Computed values

In on Hf's site near the interface of amorphous HfO2 on amorphous In3GaZn2O8, 1.2 Å into the amorphous HfO2 from interface 1, at a site bonded to 6 O, Fermi level at the VBM of amorphous In3GaZn2O8, against tetragonal In and hcp Hf / HSE06 (remark: one site in one model; a hybrid's energy for a metal is a doubtful reference; not checked against measurements) / ΔEf, charge state 0: 8.23 eV / ΔEf, charge state -1: 7.97 eV
amorphous Ga-Zn mixed oxide with a molar Ga-to-Zn ratio of 1:5, O atom (bonded to 2 Ga and 1 Zn; 3.27 Å from the defect) at interstitial H (charge +1; as a hydroxyl; nearest metals Zn at 2.4 Å, Zn at 2.4 Å, Zn at 2.5 Å, Zn at 2.5 Å and Zn at 2.7 Å) / r²SCAN (remark: not checked against measurements; a learned potential made the glass; without the cell's charged background, about 0.2 eV higher per unit of positive charge; with the core hole its sign may differ) / O 1s XPS binding energy shift (initial-state approximation) referenced to the mean of all O sites in the defect-free film: 0.10 eV / initial-state ΔBE(O 1s) vs. the same atom without the defect: 0.08 eV
interstitial O near the interface of HfO2 on Ge(001), 5.9 Å into the amorphous HfO2 from interface 1, the upper (001) face of Ge against HfO2, bonded to 3 Hf + 1 O at charge 0, bonded to 3 Hf at charge -2 / HISS (remark: one site in one model; shallow levels aren't counted; includes a wider rearrangement of the stack; the defect moves or rebonds away from this site; its depth differs with its charge) / equilibrium trap charge state with EF at Ev of Ge: 0.00 e / equilibrium defect charge for the Fermi level at EC of Ge: -2 e
clean monoclinic ZrO₂(1̄11) surface, O atom (bonded to C, and to Zr of the surface; O-C 1.27 Å, O-surface Zr 2.20 Å) of intact adsorbed W(CO)6, adsorbed at an areal density of 0.75/nm² / PBEsol ΔSCF on r2SCAN+rVV10 geometries (remark: its lab check passed, but had no case like this) / EB(O 1s) (adsorbate-free surface E_vac = 0, calibrated to one experimental line): 536.30 eV / ΔBE(O 1s) vs. the substrate peak: 0.96 eV
atomic H adsorbed on Si-terminated PtSi(011) (axes b < a < c) precovered with 5.7 F per nm², periodic surface cell of 1.58 square nanometres / rev-vdW-DF2 (remark: the surface itself rearranges; the layer rearranges into a lower form than its reference; an adsorbed state may be short-lived) / net atoms-in-molecules (AIM) charge of the adsorbate: -0.04 e / work function change upon adsorption, ΔΦ: -0.01 eV / highest adsorbate normal-mode frequency (harmonic approximation): 1982 cm^-1
polar orthorhombic (Pca21) Hf0.5Zr0.5O2 with Sc on 3.12% of the cation sites and F on 1.56% of the anion sites, stress-free, one quasi-random Zr16Hf15ScO63F cell, single domain, axis 1 the long one and 3 along the polarization as counted from fluorite / r2SCAN+rVV10 / clamped-ion contribution to the piezoelectric constant e33: 0.63 C/m² / e33, ionic part: -2.08 C/m² / clamped-ion component C33 of the elastic tensor: 434 GPa
an O dangling bond (backed by one Si) with added H near the interface of amorphous SiO2 on monolayer MoS2, 1.5 Å into the amorphous SiO2 from interface 1 / HISS (remark: one site in one model; a lower structure may be missing; the same calculation in HSE06 missed its lab check) / atomic H binding energy (positive if bound), EF at the VBM of single-layer MoS₂: 5.71 eV / binding energy of H relative to the free atom (positive = bound), Fermi energy at the gap centre of monolayer MoS₂: 4.64 eV / binding energy of H relative to the free atom (positive = bound), Fermi energy at the conduction band edge of monolayer MoS₂: 3.57 eV
bcc Mo symmetric tilt Σ9 (114)/[11̄0] GB with Na solute, solute on the Mo site 1.9 Å away from the interface plane, boundary area of 0.84 nm² per solute atom / r²SCAN (remark: this method missed its lab check) / dopant or impurity segregation energy, bulk Mo substitutional site as zero (negative if trapped): -0.69 eV
dissociation of adsorbed MoCl₅ into MoCl₄* and Cl* on Si-terminated MoSi₂(112) (tetragonal phase) bearing 3.2 N(CH₃)₂ per nm², periodic surface cell of 1.24 square nanometres / optB88-vdW//rev-vdW-DF2 (remark: the same calculation in rev-vdW-DF2 missed its lab check on clean surfaces' barriers) / activation energy from the adsorbed reactant: 0.32 eV / apparent activation energy relative to the gas-phase reactant: -2.24 eV / difference in gas-referenced transition-state energy between the covered and clean surfaces (covered − clean): 1.19 eV
reaction SiH₂Cl₂* → SiH₂Cl* + Cl* on Si-terminated NiSi₂(111) precovered with 5.2 CH₂CHCH₂ per nm², periodic surface cell of 1.15 square nanometres / RPBE//rev-vdW-DF2 (remark: the surface itself rearranges; the layer has a lower arrangement that the search missed; the layer rearranges into a higher form than its reference, and a lower one may exist; the search may have missed a lower arrangement of the layer; the barrier may be too low, as DFT didn't follow the whole path; the reactant is unbound in this method, so this means little) / activation energy from the adsorbed reactant: 2.12 eV
InGaZnO4 (R3m) with Se on 11.1% of the Ga sites (1.4×10²¹ cm⁻³), crystal with Ga and Zn in separate layers, periodic array of neutral dopants, at the undoped r2SCAN lattice, site symmetry m, no spin-orbit coupling / TASK on r2SCAN geometries (remark: not checked against measurements; another form is close in energy, and other methods may prefer it) / mean energy of the minority-spin Se p level in the conduction band (above the valence band edge): 5.31 eV / bottom of the minority-spin Se p level in the conduction band (above the valence band edge): 5.21 eV / top of the minority-spin Se p level in the conduction band (above the valence band edge): 5.44 eV / filling of the minority-spin Se p level in the conduction band: 0.0 % / share on Se of the minority-spin Se p level in the conduction band: 38 %
Cu(110) (clean surface), ordered monolayer of the phosphonic acid C8H19O3P (R-PO(OH)2 → RPO3H* + ½ H2, R = octyl) / r2SCAN+rVV10 on rev-vdW-DF2 geometries (remark: this kind of calculation missed its lab check) / coverage Γ of lowest E per molecule (tested at 3.19, 3.72 and 4.46): 4.46 molecules/nm²
4H-SiC, Hᵢ–Cl_C, C k-site, spin moment 1 μB at q = +1, 0 μB at q = 0, not the ground-state structure at q = 0 but a metastable one / DD-r2SCAN + one-dimensional multiphonon theory with HSE06 coupling (remark: depends on the cell's size; near or past the s-wave limit, so it only shows fast capture; such values missed their lab check badly, and real capture can be far faster) / direct nonradiative multiphonon electron capture cross section at T = 300 K, initial charge state +1: 1e-13 cm²
gas-phase dissociative electron attachment e⁻ + CuCp(PH3) → Cu(PH3) + Cp⁻ / CCSD(T)//ωB97X-D3(BJ) (remark: not checked against measurements) / Eth (thermochemical, 0 K): 2.24 eV
α-cristobalite SiO₂(101) surface with 4.9 single silanol groups per nm², band of the O-H stretch of weakly hydrogen-bonded OH bonded to Si (the 2nd highest in wavenumber of 3 such; one mode per cell) at the reacting site after the step Hf-O-H* + ZrCl4 → Hf-O-ZrCl3* + HCl (earlier: HfCl4 binds at O-H and loses Cl as HCl, then H2O replaces the grafted group's Cl with OH, releasing HCl (three times)), slab model with a cell area of 1.6 nm² / PBEsol (remark: the product may have lower forms) / mean length of the bonds involved in the stretch: 0.981 Å
a-In–Ga–Zn–O with cation ratio In:Ga:Zn = 1:1:4, O atom (bonded to 1 In, 2 Ga and 1 Zn; to 1 In, 1 Ga and 1 Zn without the defect; 3.76 Å from the defect) at an O vacancy (charge +2; the missing O was bonded to 1 In, 1 Ga and 2 Zn; nearest metals Zn at 2.6 Å, In at 2.6 Å, Ga at 2.7 Å, Zn at 2.8 Å and Ga at 3.2 Å) / r²SCAN (remark: not checked against measurements; a learned potential made the glass; without the cell's charged background, about 0.2 eV higher per unit of positive charge; with the core hole its sign may differ) / O 1s XPS binding energy shift (initial-state approximation) referenced to the mean of all O sites in the defect-free film: 0.09 eV / initial-state ΔBE(O 1s) vs. the same atom without the defect: 0.34 eV
bare β-Si3N4(10-10), Cl atom (bonded to Si, and to Si of the surface) of intact adsorbed SiH2Cl2, coverage 0.76 per nm² / PBEsol ΔSCF on r2SCAN+rVV10 geometries (remark: its lab check passed, but had no case like this; at best metastable, as a reacted form is lower) / EB(Cl 2p3/2) (adsorbate-free surface E_vac = 0, calibrated to one experimental line): 206.68 eV
initially clean Au(111) after adsorption of 13.7 F atoms per nm², removal of one surface atom as AuF3(g), in-plane supercell area: 0.87 nm2 / RPBE//r2SCAN+rVV10 (remark: not checked against measurements; a rebuilt layer, which a real surface needn't reach; an upper bound) / E_removal (easiest site found, any ligands from the surface): 1.25 eV
(0001) Al₀.₂₅Ga₀.₇₅N capped with Al₂O₃, O atom (bonded to 3 Al at 1.79 to 1.83 Å; 3.2 Å from the defect's centre; 2.9 Å into the amorphous Al2O3 from the interface at the Ga face (0001) of Al0.25Ga0.75N) at a Ga dangling bond (backed by three N) with added F (charge 0; 0.2 Å into the Al0.25Ga0.75N from the interface at the Ga face (0001) of Al0.25Ga0.75N) in a stack / PBEsol ΔSCF on HSE06 geometries (remark: atoms' shifts narrowly missed their lab check; one small model of the interface; the glass has partly ordered) / O 1s core-electron binding energy shift (ΔCEBE), zeroed at the interior average of the amorphous Al₂O₃ film without the defect: 0.01 eV / O 1s core-level shift in the initial-state approximation, relative to the average for atoms inside the amorphous Al₂O₃ in the absence of the defect: -0.14 eV / final-state shift ΔEFS(O 1s) vs. the mean line inside a-Al₂O₃ without the defect: 0.15 eV
Ti₃SiC₂ (P6₃/mmc, hexagonal), point defect Ca_Ti, energetically preferred site among the inequivalent ones / PBEsol on r2SCAN geometries (remark: not checked against measurements) / solution energy of Ca relative to bulk Ca and bulk Ti: 3.23 eV
AlH2(dmap) adsorbed on Al-terminated NiAl(100), dmap: 1-dimethylamino-2-propoxide / rev-vdW-DF2 / C–O bond length in the adsorbate: 1.44 Å / Al–N bond length in the adsorbate: 2.07 Å / longest C–N bond in the adsorbed species: 1.49 Å / longest Al–H bond in the adsorbed species: 1.87 Å
amorphous Ga2O3, Ga atom (bonded to 4 O; 3.89 Å from the defect) at interstitial H (charge -1; as H on metal; nearest metals Ga at 1.5 Å, Ga at 2.5 Å, Ga at 2.8 Å, Ga at 3.0 Å and Ga at 3.2 Å) / LAK on r2SCAN geometries (remark: such values missed their lab check; a learned potential made the glass; usually not the lowest form at this charge; includes a lasting rearrangement of the glass) / ⁷¹Ga quadrupole coupling constant (C_Q): -25.5 MHz
TaSi₂ (P6₂22, hexagonal), C40 structure, (0001)[011̄0] shear, all other stress components relaxed / RPBE (remark: the same calculation in r2SCAN missed its lab check) / theoretical shear strength at the first true-stress peak: 18.8 GPa
amorphous In-Zn mixed oxide with a molar In-to-Zn ratio of 1:1, Zn atom (bonded to 4 O; 3.06 Å from the defect) at interstitial H (charge -1; as a hydroxyl; nearest metals Zn at 2.4 Å, Zn at 2.5 Å, Zn at 2.8 Å, Zn at 2.8 Å and Zn at 2.8 Å) / HSE06 on r2SCAN geometries (remark: such values missed their lab check; a learned potential made the glass; it may ionize in a larger cell; metals trap two of the electrons, and in HSE06 such forms are almost never as stable as charge +1) / electric quadrupole interaction constant C_Q(⁶⁷Zn): -16.7 MHz